Calculated properties

- SiH2Cl2 over fluorinated m-ZrO2(001) (7.5 F_br per nm²), molecular adsorption, coverage 0.93 nm⁻²: r2SCAN+rVV10 (remark: at best metastable, as a reacted form is lower in r2SCAN+rVV10) min. d(Cl–Zr), adsorbate Cl to surface Zr 2.85 Å, largest change in Si-Cl bond length on adsorption 0.061 Å, largest change in Si-H bond length on adsorption -0.009 Å